Simulation summary

Ga5 Sn1 Ti4 (P4/m, #83), (110) surface plane, 17.9 Å film / r²SCAN / mean nearest-neighbour distance 2.668 angstrom / film thickness measured between the outermost atomic centers 16.80 angstrom / minimum distance between any two atoms 2.617 angstrom
Ba1 Ge2 Ru2 (Fddd, #70), (010) surface plane, 15.7 Å film / PBEsol / surface formation energy 1.63 J/m^2
Ge1 Pt4 Sc2 Si1 (Amm2, #38) / PBEsol / N(E) within ~0.4 eV of E_F 0.303 states/eV per atom / shear modulus (VRH average) 72.19 GPa / polycrystalline Young's modulus (Hill) 191.7 GPa / frequency of the highest optical mode at Γ in the computed cell 378.7 cm^-1 / ΔH_mix relative to ScPt2Si (Cmcm) and ScPt2Ge (Cmcm) 2.876 meV/atom / Poisson's ratio (Voigt–Reuss–Hill average) 0.328
AlZrTaO6 (P42nm), neutral O interstitial, 36-atom cell, from the pure elements / r²SCAN / formation energy 1.40 eV
Cs2PaF7 (C2/c), neutral H interstitial, 40-atom cell / PBEsol0 (remark: doubtful: differences from other cells or methods may come from unequal k-meshes, smearings or other settings) / maximum spin magnetic moment on a single atom 0.672 Bohr magnetons
Mo1 Ti5 (P-1, #2), (110) surface plane, 7.9 Å film / r2SCAN+SOC / surface formation energy 2.39 J/m^2
La2 Ni3 Pd4 (Fmmm, #69) / MACE-MPA-0 (machine-learned potential) / atomic volume 17.5 Å³ per atom
Ag1 Au1 In2 Ni1 (P3m1, #156) / HSE12 / N(E) within ~0.4 eV of E_F 0.369 states/eV per atom
Ca2Ni4InSb3 (P-4m2), neutral Ni vacancy (site 1 of 3), 30-atom cell, from the pure elements / MACE-MPA-0 (machine-learned potential) / formation energy 0.39 eV
Ca3Au2AgIn3 (P-62m) / WC (remark: doubtful: it includes the strain energy of another functional's geometry) / heat of formation -0.62 eV/atom
Bi1 Cs1 Na1 Tl1 (R3m, #160) / HSEsol / calculated band gap E_g 0.53 eV
CeNi2Al3 (P6/mmm), neutral Ce-on-Ni antisite, 36-atom cell / r²SCAN / N(E) within ~0.4 eV of E_F 1.268 states/eV per atom